α-cristobalite SiO2(101) with a single-silanol density of 4.9 nm⁻², band of the umbrella of CH3 bonded to Si (3 modes per cell) at the reacting site after the step O-H* + SiMe3(NMe2) → O-SiMe3* + HNMe2, simulation cell of 1.6 nm² by PBEsol (remark: not checked against measurements; the product may have lower forms; rough, from few k-points) → infrared intensity (per cell, summed over both in-plane directions) 120 km/mol